Formula; Symmetry; Case; Method; Remark; Result
wurtzite gallium nitride; -; H interstitial complexed with a substitutional S impurity at the N site, spin magnetic moments of 1 and 0 μB in charge states +1 and 0, respectively, metastable in charge state +1; HISS + one-dimensional multiphonon theory with HSE06 coupling; "one charge is never the lowest (negative U); the pair isn't bound at some charges; such values missed their lab check badly, and real capture can be far faster"; σp(T = 300 K) for direct multiphonon capture of a hole at a defect of charge 0 1.8e-17 cm²
wurtzite AlN; P63mc; P on Al's site, net spin 0 μB at charge 0 and 1 μB at charge -1; r²SCAN + one-dimensional multiphonon theory with HSE06 coupling; "one charge is never the lowest (negative U); such values missed their lab check badly, and real capture can be far faster"; electron capture cross-section σn at room temperature via direct multiphonon emission, defect charge q = 0 before capture 8.5e-18 cm²
cubic BAs; F-43m; Cu on B's site, net spin 1 μB at charge -1 and 0 μB at charge -2; r²SCAN + one-dimensional multiphonon theory with HSE06 coupling; "other routes probably dominate; such values missed their lab check badly, and real capture can be far faster"; electron capture cross-section σn at room temperature via direct multiphonon emission, defect charge q = -1 before capture 2.3e-24 cm²
beta-silicon carbide; -; substitutional Ga impurity at the Si site, total magnetization (μB): 1 for q = 0, 0 for q = -1; HISS + one-dimensional multiphonon theory with HSE06 coupling; "from an extrapolated curve; near or past the s-wave limit, so it only shows fast capture; such values missed their lab check badly, and real capture can be far faster"; σp(T = 300 K) for direct multiphonon capture of a hole at a defect of charge -1 1.2e-12 cm²
bixbyite indium oxide; Ia3̄; substitutional Ru impurity at the In site, In site, CN = 6 (O), d_avg = 2.18 Å, M = 3 μB (q = +2), 2 μB (q = +1); HSE06 + one-dimensional multiphonon theory; "other routes probably dominate; depends on where the coupling is taken; such values missed their lab check badly, and real capture can be far faster"; "electron capture cross-section σn at room temperature via direct multiphonon emission, defect charge q = +2 before capture 1.8e-15 cm²; electron capture cross-section σn at 150 K via direct multiphonon emission, defect charge q = +2 before capture 2.1e-15 cm²; electron capture cross-section σn at 450 K via direct multiphonon emission, defect charge q = +2 before capture 1.9e-15 cm²; direct multiphonon electron capture coefficient at room temperature for the defect in charge state +2 4.4e-08 cm³/s; apparent activation energy for thermally activated electron capture, from σn(T) near 300 K, capture at charge +2 0.00 eV"
ordered Hf₀.₅Zr₀.₅O₂; Pc; N interstitial, total magnetization (μB): 0 for q = -1, 1 for q = -2; r²SCAN + one-dimensional multiphonon theory with HSE06 coupling; "one charge is never the lowest (negative U); the host also self-traps holes; other routes probably dominate; such values missed their lab check badly, and real capture can be far faster"; σp(T = 300 K) for direct multiphonon capture of a hole at a defect of charge -2 3.3e-19 cm²
tetragonal germanium dioxide; -; substitutional Cr impurity at the Ge site, total magnetization (μB): 1 for q = +1, 2 for q = 0; r²SCAN + one-dimensional multiphonon theory with HSE06 coupling; "one charge would lose its carrier to a band; from an extrapolated curve; other routes probably dominate; depends on where the coupling is taken; such values missed their lab check badly, and real capture can be far faster"; σp(T = 300 K) for direct multiphonon capture of a hole at a defect of charge 0 8.9e-21 cm²
3C-gallium phosphide; -; substitutional Sb impurity at the Ga site, total magnetization (μB): 0 for q = +2, 1 for q = +1; HISS + one-dimensional multiphonon theory with HSE06 coupling; "from an extrapolated curve; other routes probably dominate; such values missed their lab check badly, and real capture can be far faster"; electron capture cross-section σn at room temperature via direct multiphonon emission, defect charge q = +2 before capture 2.7e-23 cm²
rutile tin dioxide; P4₂/mnm; substitutional Ag impurity at the Sn site, total magnetization (μB): 2 for q = -1, 1 for q = -2; DD-r²SCAN + one-dimensional multiphonon theory with HSE06 coupling; "depends on where the coupling is taken; such values missed their lab check badly, and real capture can be far faster"; electron capture cross-section σn at room temperature via direct multiphonon emission, defect charge q = -1 before capture 1e-17 cm²
zinc-blende cadmium telluride; F4̄3m; interstitial Te, total magnetization (μB): 0 for q = +2, 1 for q = +1; HSE06 + one-dimensional multiphonon theory; "the same atoms are lower as another defect; one vibration describes it poorly; such values missed their lab check badly, and real capture can be far faster"; "σp(T = 300 K) for direct multiphonon capture of a hole at a defect of charge +1 1.7e-23 cm²; σp(T = 450 K) for direct multiphonon capture of a hole at a defect of charge +1 5.3e-21 cm²; hole capture coefficient Cp at room temperature by direct multiphonon capture, initial charge state +1 2.2e-16 cm³/s; activation energy of the hole capture cross section near 300 K for charge state +1 0.45 eV"
alpha-alumina; R3̄c; substitutional As impurity at the Al site, total magnetization (μB): 1 for q = +1, 0 for q = 0; HISS + one-dimensional multiphonon theory with HSE06 coupling; "one charge is never the lowest (negative U); such values missed their lab check badly, and real capture can be far faster"; σp(T = 300 K) for direct multiphonon capture of a hole at a defect of charge 0 6e-23 cm²
beta-Ga2O3; C2/m; S on O's site next to a vacancy of Ga, on the Ga site with 4 O neighbours at a mean 1.84 Å and the O site with 3 Ga neighbours at a mean 1.87 Å, net spin 1 μB at charge +2 and 0 μB at charge +1, in a metastable form at charge +1; HSE06 + one-dimensional multiphonon theory; "it has rearranged away from the named sites; one charge is never the lowest (negative U); the same atoms are lower as another defect; the host also self-traps holes; from an extrapolated curve; the repulsion is overstated; such values missed their lab check badly, and real capture can be far faster"; "σp(T = 300 K) for direct multiphonon capture of a hole at a defect of charge +1 2.1e-24 cm²; σp(T = 450 K) for direct multiphonon capture of a hole at a defect of charge +1 7e-23 cm²; hole capture coefficient Cp at room temperature by direct multiphonon capture, initial charge state +1 1.3e-17 cm³/s"
BN; F-43m; vanadium (V, which isn't a vacancy) on B's site, net spin 2 μB at charge 0 and 3 μB at charge -1; DD-r²SCAN + one-dimensional multiphonon theory with HSE06 coupling; "from an extrapolated curve; such values missed their lab check badly, and real capture can be far faster"; electron capture cross-section σn at room temperature via direct multiphonon emission, defect charge q = 0 before capture 2.8e-14 cm²
beta-silicon nitride; -; H interstitial complexed with a substitutional Al impurity at the Si site, total magnetization (μB): 1 for q = -1, 0 for q = -2; r²SCAN + one-dimensional multiphonon theory with HSE06 coupling; "one charge is never the lowest (negative U); it has rearranged away from the named sites; the pair isn't bound at some charges; one vibration describes it poorly; the carrier changes its orbital on the way; depends on where the coupling is taken; such values missed their lab check badly, and real capture can be far faster"; electron capture cross-section σn at room temperature via direct multiphonon emission, defect charge q = -1 before capture 5.7e-19 cm²
bromellite (beryllium oxide); -; vacant O site, total magnetization (μB): 0 for q = 0, 1 for q = -1; HSE06 + one-dimensional multiphonon theory; "one charge is never the lowest (negative U); the carrier changes its orbital on the way; from an extrapolated curve; such values missed their lab check badly, and real capture can be far faster"; "electron capture cross-section σn at room temperature via direct multiphonon emission, defect charge q = 0 before capture 4.5e-17 cm²; electron capture cross-section σn at 150 K via direct multiphonon emission, defect charge q = 0 before capture 6.3e-17 cm²; electron capture cross-section σn at 450 K via direct multiphonon emission, defect charge q = 0 before capture 3.7e-17 cm²; direct multiphonon electron capture coefficient at room temperature for the defect in charge state 0 6.9e-10 cm³/s; apparent activation energy for thermally activated electron capture, from σn(T) near 300 K, capture at charge 0 -0.01 eV"
α-quartz silica; -; F interstitial complexed with a substitutional N impurity at the O site, total magnetization (μB): 1 for q = -1, 0 for q = -2; r²SCAN + one-dimensional multiphonon theory with HSE06 coupling; "it has rearranged away from the named sites; the pair isn't bound at some charges; one vibration describes it poorly; the repulsion is overstated; depends on where the coupling is taken; such values missed their lab check badly, and real capture can be far faster"; electron capture cross-section σn at room temperature via direct multiphonon emission, defect charge q = -1 before capture 7.2e-19 cm²
zinc-blende indium phosphide; F4̄3m; substitutional Ru impurity at the In site, total magnetization (μB): 0 for q = +1, 1 for q = 0; HSE06 + one-dimensional multiphonon theory; "from an extrapolated curve; other routes probably dominate; such values missed their lab check badly, and real capture can be far faster"; "electron capture cross-section σn at room temperature via direct multiphonon emission, defect charge q = +1 before capture 5.8e-18 cm²; electron capture cross-section σn at 150 K via direct multiphonon emission, defect charge q = +1 before capture 1.1e-18 cm²; electron capture cross-section σn at 450 K via direct multiphonon emission, defect charge q = +1 before capture 1.3e-17 cm²; direct multiphonon electron capture coefficient at room temperature for the defect in charge state +1 2.4e-10 cm³/s; apparent activation energy for thermally activated electron capture, from σn(T) near 300 K, capture at charge +1 0.06 eV"
c-silicon; -; F interstitial complexed with As on a lattice site, total magnetization (μB): 0 for q = +2, 1 for q = +1; HISS + one-dimensional multiphonon theory with HSE06 coupling; "one charge is never the lowest (negative U); the pair isn't bound at some charges; such values missed their lab check badly, and real capture can be far faster"; σp(T = 300 K) for direct multiphonon capture of a hole at a defect of charge +1 1.7e-20 cm²
2H-molybdenum disulfide; P6₃/mmc; substitutional C impurity at the S site, total magnetization (μB): 0 for q = 0, 1 for q = -1; r²SCAN + one-dimensional multiphonon theory with HSE06 coupling; "other routes probably dominate; such values missed their lab check badly, and real capture can be far faster"; σp(T = 300 K) for direct multiphonon capture of a hole at a defect of charge -1 1.2e-15 cm²
tetragonal strontium titanate; -; substitutional Ir impurity at the Ti site, total magnetization (μB): 3 for q = +2, 2 for q = +1; r²SCAN + one-dimensional multiphonon theory with HSE06 coupling; "the carrier changes its orbital on the way; depends on the cell's size; may include a distortion of the host itself; from an extrapolated curve; other routes probably dominate; such values missed their lab check badly, and real capture can be far faster"; electron capture cross-section σn at room temperature via direct multiphonon emission, defect charge q = +2 before capture 9e-17 cm²
hafnon (hafnium silicate); -; substitutional Ti impurity at the Hf site, total magnetization (μB): 1 for q = -1, 2 for q = -2; HSE06 + one-dimensional multiphonon theory; "the carrier changes its orbital on the way; from an extrapolated curve; the repulsion is overstated; such values missed their lab check badly, and real capture can be far faster"; "electron capture cross-section σn at room temperature via direct multiphonon emission, defect charge q = -1 before capture 8.8e-20 cm²; electron capture cross-section σn at 150 K via direct multiphonon emission, defect charge q = -1 before capture 5.1e-21 cm²; electron capture cross-section σn at 450 K via direct multiphonon emission, defect charge q = -1 before capture 3.2e-19 cm²; direct multiphonon electron capture coefficient at room temperature for the defect in charge state -1 4.1e-13 cm³/s; apparent activation energy for thermally activated electron capture, from σn(T) near 300 K, capture at charge -1 0.09 eV"
rutile (titanium dioxide); -; substitutional Pt impurity at the Ti site, total magnetization (μB): 2 for q = +2, 1 for q = +1; r²SCAN + one-dimensional multiphonon theory with HSE06 coupling; "the spin is unsure; depends on the cell's size; the host also self-traps holes; from an extrapolated curve; such values missed their lab check badly, and real capture can be far faster"; σp(T = 300 K) for direct multiphonon capture of a hole at a defect of charge +1 5.7e-17 cm²
o-hafnium oxide; Pca2₁; substitutional C impurity at the O site, O site, CN = 4 (Hf), d_avg = 2.18 Å, M = 1 μB (q = -1), 0 μB (q = -2); r²SCAN + one-dimensional multiphonon theory with HSE06 coupling; "from an extrapolated curve; other routes probably dominate; such values missed their lab check badly, and real capture can be far faster"; σp(T = 300 K) for direct multiphonon capture of a hole at a defect of charge -2 2e-19 cm²
2H-tungsten disulfide; -; H interstitial, total magnetization (μB): 1 for q = 0, 0 for q = -1; HISS + one-dimensional multiphonon theory with HSE06 coupling; such values missed their lab check badly, and real capture can be far faster; electron capture cross-section σn at room temperature via direct multiphonon emission, defect charge q = 0 before capture 2.2e-15 cm²
cubic yttrium oxide; -; substitutional Sb impurity at the Y site, Y site, CN = 6 (O), d_avg = 2.28 Å, M = 1 μB (q = -1), 0 μB (q = -2); DD-r²SCAN + one-dimensional multiphonon theory with HSE06 coupling; "one charge is never the lowest (negative U); such values missed their lab check badly, and real capture can be far faster"; electron capture cross-section σn at room temperature via direct multiphonon emission, defect charge q = -1 before capture 2e-18 cm²
cubic diamond (carbon); -; interstitial C, spin magnetic moments of 1 and 0 μB in charge states -1 and -2, respectively, metastable in charge state -2; DD-r²SCAN + one-dimensional multiphonon theory with HSE06 coupling; "one charge would lose its carrier to a band; such values missed their lab check badly, and real capture can be far faster"; electron capture cross-section σn at room temperature via direct multiphonon emission, defect charge q = -1 before capture 7.8e-20 cm²
B1 magnesium oxide; -; substitutional Ga impurity at the Mg site, total magnetization (μB): 0 for q = +1, 1 for q = 0; r²SCAN + one-dimensional multiphonon theory with HSE06 coupling; "one charge is never the lowest (negative U); from an extrapolated curve; near or past the s-wave limit, so it only shows fast capture; such values missed their lab check badly, and real capture can be far faster"; electron capture cross-section σn at room temperature via direct multiphonon emission, defect charge q = +1 before capture 1.4e-13 cm²
wurtzite zinc oxide; P6₃mc; substitutional As impurity at the Zn site, total magnetization (μB): 0 for q = +3, 1 for q = +2; r²SCAN + one-dimensional multiphonon theory with HSE06 coupling; "one charge is never the lowest (negative U); from an extrapolated curve; near or past the s-wave limit, so it only shows fast capture; such values missed their lab check badly, and real capture can be far faster"; electron capture cross-section σn at room temperature via direct multiphonon emission, defect charge q = +3 before capture 5.5e-13 cm²
zinc-blende gallium antimonide; -; vacant Sb site, total magnetization (μB): 0 for q = +1, 1 for q = 0; r²SCAN + one-dimensional multiphonon theory with HSE06 coupling; "one charge is never the lowest (negative U); the carrier changes its orbital on the way; one vibration describes it poorly; other routes probably dominate; such values missed their lab check badly, and real capture can be far faster"; electron capture cross-section σn at room temperature via direct multiphonon emission, defect charge q = +1 before capture 1.3e-15 cm²
zirconium silicate; I4₁/amd; substitutional Y impurity at the Zr site, total magnetization (μB): 1 for q = 0, 0 for q = -1; HISS + one-dimensional multiphonon theory with HSE06 coupling; "the carrier changes its orbital on the way; from an extrapolated curve; other routes probably dominate; near or past the s-wave limit, so it only shows fast capture; such values missed their lab check badly, and real capture can be far faster"; σp(T = 300 K) for direct multiphonon capture of a hole at a defect of charge -1 2e-14 cm²